At the PBEsol level, Y2CuAgSe4 (Pm) (-2.4% biaxial strain in the (001) plane) shows a V/N of 23.1 Å³ per atom.
According to optPBE-vdW, chalcopyrite CdSnAs2 (I-42d) (-1% uniaxial strain along [100]) has a V/N of 29.8 Å³ per atom.